cubic boron nitride, V_N–Si_B center, charge +1, spin 1/2, about Cs symmetry, nucleus: B with 4 N at 1.55 to 1.56 Å, 2.47 Å from the atom with the most spin, mean of 2 alike by PBEsol on HSE06 geometries => isotropic ¹¹B hyperfine coupling constant 10.8 MHz, axial part b of the boron-11 hyperfine tensor (where A∥ = a + 2b) 1.76 MHz, e²qQ/h for ¹¹B -0.15 MHz, spin-up minus spin-down electron count in the atom's Voronoi cell 0.014 electrons